Simulation summary

Task: estimate the DD-RSH-CAM result for Bi3InS6 (Cmc21, #36).
Answer: computed maximum gap around the Fermi energy 2.143 eV and computed energy gap between occupied and unoccupied states 2.143 eV

Task: estimate the DFT-HSE06 result for ScIn2CrO6 (R3, #146).
Answer: computed maximum gap around the Fermi energy 3.468 eV, computed energy gap between occupied and unoccupied states 3.468 eV and maximum atom-resolved spin moment 2.631 μB

Task: estimate the B3PW91 result for the point defect Vac_F^{0} in Fr2AgGaF6 (Fm-3m, #225) (30-atom host supercell).
Answer: computed maximum gap around the Fermi energy 3.058 eV and computed energy gap between occupied and unoccupied states 0.000 eV

Task: estimate the DD-r2SCANH result for the point defect C_N (next to 2 Al, 3 In and 1 Sc) in ScIn2AlN4 (P2/m, #10) (on 1 of 16 sublattice sites) (remark: doubtful).
Answer: computed maximum gap around the Fermi energy 1.522 eV, total spin moment m_s of the cell 1 μB and maximum atom-resolved spin moment 0.275 μB